DFT results

| compound | symmetry | case | theory | remark | result |
|---|---|---|---|---|---|
| InGaZnO4 | P2/m | N on O's site, with its cations ordered, on the O site with 2 Ga + 2 Zn neighbours at a mean 2.03 Å, net spin 2 μB at charge +1 and 1 μB at charge 0, in a metastable form at charge +1 | DD-r²SCAN + one-dimensional multiphonon theory with HSE06 coupling | one charge is never the lowest (negative U); from an extrapolated curve; near or past the s-wave limit, so it only shows fast capture; such values missed their lab check badly, and real capture can be far faster | σ<sub>p</sub>(T = 300 K) for direct multiphonon capture of a hole at a defect of charge 0 2.7e-14 cm² |
| sapphire (aluminium oxide) | - | substitutional Sb on the Al site, total magnetic moment 0 μB for q = 0 and 1 μB for q = -1 | HISS + one-dimensional multiphonon theory with HSE06 coupling | such values missed their lab check badly, and real capture can be far faster | electron capture cross section by direct multiphonon emission at 300 K for the defect in charge state 0 1.8e-15 cm² |
| diamond cubic elemental silicon | Fd-3m, #227 | Cu substitutional, total magnetic moment 1 μB for q = 0 and 0 μB for q = -1 | HISS + one-dimensional multiphonon theory with HSE06 coupling | the spin is unsure; a lower electronic state was found; a real capture probably passes through an excited state; from an extrapolated curve; such values missed their lab check badly, and real capture can be far faster | electron capture cross section by direct multiphonon emission at 300 K for the defect in charge state 0 4.2e-16 cm² |
| zinc-blende InP | F-43m | vacancy of In, net spin 1 μB at charge -2 and 0 μB at charge -3 | DD-r²SCAN + one-dimensional multiphonon theory with HSE06 coupling | the carrier changes its orbital on the way; such values missed their lab check badly, and real capture can be far faster | electron capture cross section by direct multiphonon emission at 300 K for the defect in charge state -2 1.3e-17 cm² |
| alpha-quartz SiO2 | P3221 | Ga on Si's site next to interstitial H, net spin 1 μB at charge -1 and 0 μB at charge -2, in a metastable form at charge -1 | HISS + one-dimensional multiphonon theory with HSE06 coupling | one charge is never the lowest (negative U); the pair isn't bound at some charges; one vibration describes it poorly; the repulsion is overstated; depends on where the coupling is taken; such values missed their lab check badly, and real capture can be far faster | electron capture cross section by direct multiphonon emission at 300 K for the defect in charge state -1 8.9e-18 cm² |
| wurtzite gallium(III) nitride | P6<sub>3</sub>mc, #186 | Ni interstitial defect, total magnetic moment 1 μB for q = +1 and 0 μB for q = 0 | DD-r²SCAN + one-dimensional multiphonon theory with HSE06 coupling | from an extrapolated curve; other routes probably dominate; such values missed their lab check badly, and real capture can be far faster | electron capture cross section by direct multiphonon emission at 300 K for the defect in charge state +1 2.6e-15 cm² |
| beta-trisilicon tetranitride | - | substitutional vanadium on the Si site, total magnetic moment 0 μB for q = +1 and 1 μB for q = 0 | HSE06 + one-dimensional multiphonon theory | depends on where the coupling is taken; such values missed their lab check badly, and real capture can be far faster | σ<sub>p</sub>(T = 300 K) for direct multiphonon capture of a hole at a defect of charge 0 3.4e-19 cm²; σ<sub>p</sub>(T = 150 K) for direct multiphonon capture of a hole at a defect of charge 0 4.6e-19 cm²; σ<sub>p</sub>(T = 450 K) for direct multiphonon capture of a hole at a defect of charge 0 3.1e-19 cm²; hole trapping coefficient at 300 K via direct multiphonon emission, trap charge state 0 prior to capture 4e-12 cm³/s; local Arrhenius activation energy of the cross-section for capturing a hole at charge 0, near 300 K -0.01 eV |
| baddeleyite-type hafnium dioxide | - | substitutional C on the O site, 3-coordinate O site, mean O–Hf bond length 2.08 Å, spin-only moments 1 μB (charge +3) and 0 μB (charge +2) | HSE06 + one-dimensional multiphonon theory | it has rearranged away from the named sites; one charge is never the lowest (negative U); the spin is unsure; other routes probably dominate; such values missed their lab check badly, and real capture can be far faster | electron capture cross section by direct multiphonon emission at 300 K for the defect in charge state +3 9.1e-20 cm²; electron capture cross section by direct multiphonon emission at 150 K for the defect in charge state +3 2.5e-20 cm²; electron capture cross section by direct multiphonon emission at 450 K for the defect in charge state +3 5.2e-19 cm²; direct multiphonon electron capture coefficient at 300 K for the defect in charge state +3 8.6e-13 cm³/s; thermal activation energy of σ<sub>n</sub> near 300 K, electron capture at q = +3 0.09 eV |
| 4H-carborundum | - | substitutional Be on the C site, at the k site of the C sublattice, magnetization 2 μB (charge state +2) and 3 μB (charge state +1), metastable geometry in charge state +2 | HISS + one-dimensional multiphonon theory with HSE06 coupling | it has rearranged away from the named sites; one charge is never the lowest (negative U); one vibration describes it poorly; such values missed their lab check badly, and real capture can be far faster | σ<sub>p</sub>(T = 300 K) for direct multiphonon capture of a hole at a defect of charge +1 1.9e-16 cm² |
| monoclinic gallia | - | substitutional N on the O site, O site type: 3 × Ga at mean 1.87 Å, spin polarization 1 μB at q = 0 and 0 μB at q = -1, metastable minimum used for q = -1 | HISS + one-dimensional multiphonon theory with HSE06 coupling | other routes probably dominate; such values missed their lab check badly, and real capture can be far faster | electron capture cross section by direct multiphonon emission at 300 K for the defect in charge state 0 2.4e-18 cm² |
| monoclinic ZrO2 | P21/c | Te on O's site, on the O site with 3 Zr neighbours at a mean 2.09 Å, net spin 1 μB at charge +1 and 0 μB at charge 0 | r²SCAN + one-dimensional multiphonon theory with HSE06 coupling | it has rearranged away from the named sites; one charge is never the lowest (negative U); the host also self-traps holes; from an extrapolated curve; depends on where the coupling is taken; such values missed their lab check badly, and real capture can be far faster | σ<sub>p</sub>(T = 300 K) for direct multiphonon capture of a hole at a defect of charge 0 3.4e-19 cm² |